formula	symmetry	method	shear modulus [GPa]	Young's modulus [GPa]
zinc indium tantalum oxide (Zn2InTaO6)	R3	r²SCAN	76	197
ordered In0.5Ga0.5N	P-421m	r²SCAN	77	200
LaTh2Ni intermetallic	Pnma	r²SCAN+rVV10	20	53
FeNi8Ga3	P4/mmm	r²SCAN	85	223
protactinium vanadium oxide (PaVO5)	Pbcm	GGA-PBEsol	65	172
CsNO3	Pmmn	r²SCAN+rVV10	12	32
cesium yttrium tantalum oxide (Cs2Y10Ta2O21)	P21/m	r²SCAN+rVV10	61	156
NiPdAl3 intermetallic	P3m1	r²SCAN	84	210
TlMgB5O10	P21/c	r²SCAN	61	158
Sn3GeO6	R3	r²SCAN	22	55
calcium magnesium zirconium oxide (CaMgZr12O26)	R-3	r²SCAN+rVV10	94	246
magnesium cadmium tin telluride (Mg4Cd10SnTe16)	I-42m	r²SCAN+rVV10	13	34
vanadium tungsten antimonide (VWSb)	P4/nmm	r²SCAN	33	87
Ba4P2S	Pnma	r²SCAN+rVV10	15	40
lithium zinc titanium oxide (LiZn5Ti12O30)	Amm2	r²SCAN	58	157
cadmium beryllium oxide (Cd3BeO4)	Pmn21	r²SCAN	31	86